| Formula | Space group | System | Theory | Result |
|---|---|---|---|---|
| Mo1 Ni1 P2 | P63/mmc, No. 194 | W_{Mo} center, on 1 of 8 sublattice sites | DFT-PBE | lattice parameter along the a axis 3.348 Å; cell parameter along the c axis 11.19 Å; average of the 8 shortest interatomic distances from the doping site 2.553 Å; per-atom volume change ΔV/V_0 0.077 % |
| As1 In8 N7 | Cm, No. 8 | - | DFT-PBE | lattice parameter along the a axis 24.84 Å; b 3.626 Å; cell parameter along the c axis 6.400 Å; conventional-cell β 104.8 deg |
| ordered Si2.5Ge0.5N4 | Pm, No. 6 | O_{N} center (site 3 of 8), on 1 of 16 sublattice sites | DFT-PBE | lattice parameter along the a axis 7.851 Å; b 2.951 Å; cell parameter along the c axis 7.798 Å; average of the 3 shortest interatomic distances from the doping site 1.878 Å; per-atom volume change ΔV/V_0 2.058 % |
| ordered PdGe0.5Si0.5 | Pmn21, No. 31 | - | DFT-PBE | lattice parameter along the a axis 3.463 Å; b 5.823 Å; cell parameter along the c axis 6.273 Å; volumetric mass density 8.232 g/cm^3; ⟨d_NN⟩ 2.496 Å; smallest interatomic separation 2.451 Å |
| ordered MoSe0.25Te1.75 | Pm, No. 6 | Al_{Mo} center (site 2 of 4), 12.5% Al substitution | rev-vdW-DF2 | lattice parameter along the a axis 6.071 Å; b 3.489 Å; cell parameter along the c axis 14.11 Å; average of the 6 shortest interatomic distances from the doping site 2.864 Å; per-atom volume change ΔV/V_0 0.492 % |
| antimony(III) bromide | R-3, No. 148 | Pb_{Sb} center, on 1 of 8 sublattice sites | r2SCAN+D3(BJ) | lattice parameter along the a axis 7.066 Å; cell parameter along the c axis 19.04 Å; average of the 6 shortest interatomic distances from the doping site 3.018 Å; per-atom volume change ΔV/V_0 -3.523 % |
| Nb1 O8 Ti3 | Cmmm, No. 65 | N_{O} center (site 2 of 3), 6.25% N substitution | DFT-PBEsol | lattice parameter along the a axis 6.552 Å; b 6.598 Å; cell parameter along the c axis 5.954 Å; average of the 3 shortest interatomic distances from the doping site 1.925 Å; per-atom volume change ΔV/V_0 0.153 % |
| Sb2SSeI2 | Pmn21 | - | PBE+D3(BJ) | lattice parameter along the a axis 4.082 Å; b 8.548 Å; cell parameter along the c axis 10.26 Å |